Computed values

## the reaction CHCCHCHO* → CHCHCCH* + O* on Pt(111)
r²SCAN+rVV10//rev-vdW-DF2 results
remark: not checked against measurements
reaction energy (each species adsorbed separately): 0.29 eV

## Ru(C2H4)F4(a) → RuF4(a) + C2H4(a), RuAl(110), Al/Ru termination
rev-vdW-DF2 results
remark: this method puts whole depositions too far uphill
reaction energy (each species adsorbed separately): -0.56 eV